Calculated properties

1. an antiparallel bilayer of PtS2 in AbC AcB stacking, under a vertical pressure of 1 GPa, sites lettered from the bottom, anions in capitals: rev-vdW-DF2 with spin-orbit coupling (remark: not checked against measurements) interlayer electrostatic potential difference (top minus bottom, averaged over each layer's atoms) 117.1 mV
2. the gas-phase dissociation LaCl2Br⁺ → LaClBr⁺ + Cl: ωB97M-V//ωB97X-D3(BJ) (remark: not checked against measurements) energy of dissociation at 0 K 1.53 eV
3. LaPd2Al2 (space group P4/nmm), r2SCAN-relaxed structure: r2SCAN + Boltzmann transport with a constant mean free path (remark: not checked against measurements) orbital magnetoresistance with the field perpendicular to the current (three-axis average, field × mean free path = 100 T nm) 2.9 %, orbital magnetoresistance with the field perpendicular to the current (three-axis average, field × mean free path = 1000 T nm) 71 %, ordinary (orbital) longitudinal magnetoresistance averaged over three axes at a field–mean-free-path product of 100 T nm 1.5 %, ordinary (orbital) longitudinal magnetoresistance averaged over three axes at a field–mean-free-path product of 1000 T nm 23 %
4. H2 on Si/Ti-terminated Ti5Si3(0001): detailed balance with unit sticking on r2SCAN+rVV10//rev-vdW-DF2 (remark: the same calculation in rev-vdW-DF2 missed its lab check on binding energies; run without spin, with rev-vdW-DF2's change with spin added; the program warned about an electronic state) log10 of the thermal desorption rate constant k_des in s⁻¹ at 200 °C 10.5, log10 of the thermal desorption rate constant k_des in s⁻¹ at 300 °C 11.1, log10 of the thermal desorption rate constant k_des in s⁻¹ at 400 °C 11.5
5. the third intermediate in the aqueous cleavage of the Sn-O bond of Sn(CH3)(OH)2-OSn(OH)2CH3 (a cluster model of a tin-oxo resist) by HF, 3 further explicit waters, etchant at 1 mol/L, a path on which the metal first binds the new group; at this point: with the bond whole and a new group other than water on the metal: B3LYP-D4/C-PCM Sn(central)–O(leaving) bond length 2.382 angstrom, new Sn–F bond length 2.038 angstrom, angle θ between the newly formed bond and the bond to the leaving group (LG) 169 deg
6. bare W(110) surface, O atom (bonded to Mo, and to 3 W of the surface) of intact adsorbed MoO2Cl2, at a coverage of 0.88/nm²: PBEsol ΔSCF on r2SCAN+rVV10 geometries (remark: not checked against measurements; partly dissociated, with a bond stretched by over 18%; at best metastable, as a reacted form is lower) O 1s core-electron binding energy shift (ΔCEBE) relative to O bound to Mo in an isolated MoO2Cl2 molecule once the adsorbate-free substrate's work function is added -2.19 eV
7. amorphous In-Ga-Zn oxide (In:Ga:Zn = 10:1:1), In atom (neighbours O at 2.12, 2.14, 2.16, 2.18 and 2.63 Å; H at 1.92 Å; nearest metal Ga at 3.11 Å; 1.92 Å from the defect) at interstitial H (charge -1; as H on metal; nearest metals In at 1.9 Å, In at 2.0 Å, Ga at 2.8 Å, Ga at 3.0 Å and In at 3.1 Å): LAK ΔSCF on r2SCAN geometries (remark: not checked against measurements; a learned potential made the glass; usually not the lowest form at this charge; without the cell's charged background, about 0.2 eV higher per unit of positive charge) In 3d core-level binding energy shift relative to the In average in the defect-free film 0.08 eV
8. gas-phase reaction Ru(acac)2(CO)2 → Ru(acac)(CO)2 + acac, acac: acetylacetonate: r2SCAN+rVV10//PBE0-D3(BJ) (remark: not checked against measurements) enthalpy change for the reaction at 298 K 321.7 kJ mol⁻¹